DFT results

r²SCAN+rVV10 run on amorphous SiBCN with 8% H (modelled as Si28B24N54C8H10), reaction Si-N + H2O → Si-OH + H-N of one molecule with one Si-N bond, at one 1.86 Å bond picked for a low transition state, with the attacked Si bonded to 3 N and 1 C, and the leaving N to 3 Si at angles of 107° and 119° to the bond (remark: this method missed its lab check on reaction energies; the glass is a bond-switching model; this glass's gap and easiest reactions may be those of defects) finished: reaction energy ΔE referenced to the isolated molecule and the bare glass, negative if favorable = -1.86 eV
RPBE//rev-vdW-DF2 run on the reaction Me-amd* → CH3CNCH3* + CH3N* on Si-terminated IrSi(011) (axes b < a < c), Me-amd: N,N'-dimethylacetamidinate (remark: not checked against measurements) finished: Δ_rE for separately adsorbed species = 0.88 eV
ωB97M-V//r²SCAN+rVV10 run on a-WO3 with 4.1 OH/nm² (W native oxide model), reaction O-H* + Si(nPr)(OMe)3 → O-Si(nPr)(OMe)2* + MeOH (Si(nPr)(OMe)3 = trimethoxy(propyl)silane), in-plane cell area 1.46 nm² (remark: not checked against measurements; one patch of a glass that a learned potential made) finished: energy of the adsorbed products relative to the separated reactants = -1.67 eV, reaction energy from the separated reactants to the separated products = -0.85 eV, overall reaction energy, separated reactants to separated products (annealed surface) = -1.00 eV, by-product desorption energy = 0.82 eV
optB88-vdW//rev-vdW-DF2 run on surface reaction cyclo[CH(O)CHCHCHCH](ads) → Cp(ads) + O(ads) on Ru(0001) (remark: not checked against measurements) finished: Δ_rE for separately adsorbed species = -1.48 eV
optB88-vdW//rev-vdW-DF2 run on bond cleavage in adsorbed SiCl2F yielding SiCl2* + F* on the Mo/Si termination of tetragonal MoSi2(110) (remark: not checked against measurements) finished: Δ_rE for separately adsorbed species = 0.67 eV
r²SCAN+rVV10 run on bare W(110), reaction Hf(NMe2)4 → C8H23HfN4* + H* (by C-H scission; Hf(NMe2)4 = tetrakis(dimethylamido)hafnium) at a full inhibitor layer of trimethoxy(propyl)silane (bound by Si(nPr)(OMe)3 → SiC5H13O2* + CH2O* + ½ H2; 2.0 per nm²), 1.48 nm² cell (remark: not checked against measurements; the inhibitors move aside, over an unknown barrier) finished: energy of the adsorbed products relative to the separated reactants = -0.39 eV
HSE06-D3(BJ)//r²SCAN+rVV10 run on Cl-covered m-HfO2(-111) (terminal: 2.3 nm⁻², bridging: 6.9 nm⁻²), reaction Cl* + SiMe3(NMe2) → NMe2* + SiMe3Cl (SiMe3(NMe2) = (dimethylamino)trimethylsilane), in-plane cell area 1.31 nm² (remark: not checked against measurements; includes the strain of a crowded layer) finished: energy of the adsorbed products relative to the separated reactants = 0.07 eV, reaction energy from the separated reactants to the separated products = 0.57 eV, by-product desorption energy = 0.50 eV
rev-vdW-DF2 on r²SCAN+rVV10 geometries run on glassy SiO_x at x = 1.75 (Si40O70 structural model), reaction Si-O + H2O → Si-OH + H-O of one molecule with one Si-O bond, site selected as typical, Si–O distance 1.62 Å, first shell of 4 O for the attacked Si and 2 Si for the leaving O, Si–O–Si = 125° (remark: the same calculation in r2SCAN+rVV10 missed its lab check on reaction energies; the glass is a bond-switching model) finished: reaction energy ΔE referenced to the isolated molecule and the bare glass, negative if favorable = 0.74 eV
HSE06-D3(BJ)//r²SCAN+rVV10 run on Si(001) 2×1 surface without co-adsorbates, reaction H* + H* → H2(g) (recombinative desorption) at facing atoms of two dimer rows (Si-H and Si-H), in-plane supercell area 2.36 nm² (remark: not checked against measurements; a bare dimer is flat rather than buckled in some state; a state with two lone dangling bonds may have a lower, spin-polarized form; its electronic state is in doubt) finished: ΔE_rxn (adsorbed products, before desorption) = 2.05 eV
optB88-vdW//r²SCAN+rVV10 run on bare Cu(111), reaction [C3H6Cl2Si]H* + RuO4 → [C3H6Cl2Si]ORuO2(OH)* at a full inhibitor layer of trichloro(propyl)silane (bound by Si(nPr)Cl3 → SiC3H7Cl2* + Cl*; 2.0 per nm²), 1.48 nm² cell (remark: not checked against measurements) finished: energy of the adsorbed products relative to the separated reactants = -0.65 eV
r²SCAN+rVV10 run on β-Si3N4(0001) surface terminated with 6.0 OH nm⁻² and 6.0 NH nm⁻², reaction N-H* + MoOF4 → N-MoOF3* + HF, in-plane cell area 1.50 nm² (remark: not checked against measurements; other bonds change too; the slab has a lower form) finished: reaction energy from the separated reactants to the separated products = 0.05 eV
RPBE//rev-vdW-DF2 run on the reaction CH2NH* → CH2N* + H* on Ir(111) (remark: not checked against measurements) finished: Δ_rE for separately adsorbed species = 0.05 eV
r²SCAN+rVV10//rev-vdW-DF2 run on CH3C(CH)NCCH2(a) → CH3CCH(a) + CH2CN(a) at the Si-terminated CoSi2(111) surface (remark: not checked against measurements) finished: Δ_rE for separately adsorbed species = 0.04 eV
rev-vdW-DF2 run on surface reaction TiI(ads) + H(ads) → Ti(ads) + HI(ads) on TiN(100), N/Ti-terminated (remark: this method puts whole depositions too far uphill) finished: Δ_rE for separately adsorbed species = 2.12 eV
r²SCAN+rVV10//rev-vdW-DF2 run on CH2NH2_ad → CHNH2_ad + H_ad on the (010) facet of ScSi terminated by both Sc and Si (axis lengths c < a < b) (remark: not checked against measurements) finished: Δ_rE for separately adsorbed species = 0.77 eV
rev-vdW-DF2 run on the reaction dmap* + NH3* → Hdmap* + NH2* on Ni(111), Hdmap: 1-dimethylamino-2-propanol, dmap: 1-dimethylamino-2-propoxide (remark: not checked against measurements) finished: Δ_rE for separately adsorbed species = 0.86 eV
RPBE//r²SCAN+rVV10 run on fluorinated α-Al2O3(0001), with 15.3 F per nm², ligand transfer F* + BCl3 → Cl* + BFCl2, which hands Cl to a top Al atom (originally bonded to 3 O and 3 F; already with 2 Cl in place of as many F), 1.37 nm² cell (remark: not checked against measurements; a surface atom is also pulled from its site; the product has a lower form) finished: reaction energy from the separated reactants to the separated products = -0.16 eV, E_des of the gaseous product = -0.19 eV
optB88-vdW//rev-vdW-DF2 run on scission of surface-bound Al(C2H5)3Cl into surface-bound Al(C2H5)2Cl and C2H5 on the Al/Co termination of CoAl(110) (remark: this method puts whole depositions too far uphill) finished: Δ_rE for separately adsorbed species = -0.73 eV
optB88-vdW//r²SCAN+rVV10 run on bare Mo(110) surface, reaction Mo(CO)6 → Mo(CO)5* + CO* at a full inhibitor layer of acetylacetone (enol) (bound by Hacac → C5H7O2* + ½ H2; 3.3 per nm²), in-plane cell area 1.54 nm² (remark: not checked against measurements) finished: energy of the adsorbed products relative to the separated reactants = 0.42 eV
RPBE//rev-vdW-DF2 run on the reaction SiH3CH3* → SiH2CH3* + H* on Si-terminated C54-TiSi2(111) (remark: not checked against measurements) finished: Δ_rE for separately adsorbed species = -0.30 eV
r²SCAN+rVV10 run on methylated amorphous SiO2 with 2.8 × 10¹⁴ Si-CH3/cm² and 1.4 × 10¹⁴ OH/cm² (SiOCH model), reaction benzotriazole → C6H4N3* + H* (by N-H scission, opening one of the surface's Si-O bonds), in-plane cell area 1.45 nm² (remark: not checked against measurements; one patch of a glass that a learned potential made; the slab may have a lower form) finished: energy of the adsorbed products relative to the separated reactants = 0.77 eV
optB88-vdW//rev-vdW-DF2 run on CH3O(a) → CH3(a) + O(a) on the Al-terminated (001) face of θ-CuAl2 (remark: not checked against measurements) finished: Δ_rE for separately adsorbed species = -1.60 eV
ωB97M-V//r²SCAN+rVV10 run on amorphous TiO2 with 4.1 OH per nm², reaction O-H* + HfCp2Me2 → O-Hf(C5H5)2Me* + CH4 (HfCp2Me2 = bis(cyclopentadienyl)dimethylhafnium), 1.46 nm² cell (remark: not checked against measurements; one patch of a glass that a learned potential made) finished: energy of the adsorbed products relative to the separated reactants = -3.15 eV, reaction energy from the separated reactants to the separated products = -2.85 eV, by-product desorption energy = 0.29 eV
optB88-vdW//rev-vdW-DF2 run on reaction Rh(acac)(cod)* + O* → Rh(CH3C(O)CHC(CH2)O)(cod)* + OH* on Rh(111), acac: acetylacetonate, cod: 1,5-cyclooctadiene (remark: this method puts whole depositions too far uphill) finished: Δ_rE for separately adsorbed species = 0.03 eV